Computed values

Calculations on Cu4 S4 Te1 Zn1 (I$\bar{4}$, #82) with rSCAN (remark: doubtful: it includes the strain energy of another functional's geometry) yield an E$_{form}$ of -0.35 eV/atom.